According to GGA-PBEsol, a sheet of MoReSe4 [Cm] (2 layers) has a density of states N(E) averaged over approximately E_F ± 0.2 eV of 0.412 states/eV per atom. According to DFT-LDA, a sheet of S₂Ti [P3̄m1] (3 layers) (remark: doubtful) has a density of states N(E) averaged over approximately E_F ± 0.2 eV of 0.188 states/eV per atom. According to r²SCAN, tetragonal CsO2 [I4/mmm] has a density of states N(E) averaged over approximately E_F ± 0.2 eV of 2.135 states/eV per atom and an average Fermi velocity of 0.945 10⁵ m/s. At the GGA-PBE level, Co₅Fe₂ [C2/m] shows a density of states N(E) averaged over approximately E_F ± 0.2 eV of 0.969 states/eV per atom, an electron spin polarization in an energy window around E_F of -60.14 % and a maximum local spin moment of 2.462 μB. According to GGA-PBEsol, CGeSi₂ [P6₃mc] has a density of states N(E) averaged over approximately E_F ± 0.2 eV of 0.241 states/eV per atom. At the GGA-PBE level, the (001) facet of AgAsFe [P4/nmm] (6.1 Å film) (remark: doubtful) shows a density of states N(E) averaged over approximately E_F ± 0.2 eV of 0.562 states/eV per atom. According to GGA-PBE, the (110) facet of AuCu I (10.3 Å film) (remark: doubtful) has a density of states N(E) averaged over approximately E_F ± 0.2 eV of 0.368 states/eV per atom. At the r²SCAN level, α-Cr shows a density of states N(E) averaged over approximately E_F ± 0.2 eV of 0.613 states/eV per atom and an average Fermi velocity of 5.706 10⁵ m/s. According to GGA-PBEsol, a (10-11) film of Mg (about 11 Å thick) has a density of states N(E) averaged over approximately E_F ± 0.2 eV of 0.437 states/eV per atom. According to rev-vdW-DF2, CoFeNi [P3m1] has a density of states N(E) averaged over approximately E_F ± 0.2 eV of 1.298 states/eV per atom, an average Fermi velocity of 2.378 10⁵ m/s, an electron spin polarization in an energy window around E_F of -58.38 % and a maximum local spin moment of 2.309 μB. According to GGA-PBEsol, the (001) facet of MnP-type SV (8.6 Å film) has a density of states N(E) averaged over approximately E_F ± 0.2 eV of 0.895 states/eV per atom. At the GGA-PBE level, a (110) film of RuNi (about 9 Å thick ({100} on the underlying cubic axes), with Fe for the outermost Ru) shows a density of states N(E) averaged over approximately E_F ± 0.2 eV of 1.298 states/eV per atom, an electron spin polarization in an energy window around E_F of -30.93 % and a maximum local spin moment of 3.010 μB.